Calculated properties

According to GGA-PBE, HfTiZr₂S₈ (I4̄2m, #121) (remark: doubtful) has an average high-frequency dielectric constant of 13.62 and a static refractive index n(0) averaged over directions of 3.691.
At the PET-OMat-S (machine-learned potential) level, Pd₃Li₃Al₂ (Pmm2, #25) (remark: without LO-TO splitting) shows a maximum zone-center phonon frequency (no LO-TO splitting) of 455 cm-1.